Simulation summary

low-density amorphous structure of InGaZnO₄ at 4.75 grams per cubic centimetre, O atom (bonded to 2 Ga and 1 Zn; 3.62 Å from the defect) at an O vacancy (charge +2; the missing O was bonded to 2 Ga and 1 Zn; nearest metals Ga at 2.5 Å, Ga at 2.9 Å, Zn at 3.0 Å, Ga at 3.6 Å and In at 3.8 Å) by LAK on r2SCAN geometries (remark: such values missed their lab check; a learned potential made the glass) => ¹⁷O QCC (C_Q) 4.39 MHz